First-principles data

## Ru at the Σ3 (112)[1-10] symmetric tilt grain boundary in bcc W, one solute atom per 0.74 nm²
r²SCAN results
remark: this method missed its lab check
solute binding energy at the most stable site relative to a substitutional site in bulk W, negative if bound: -0.63 eV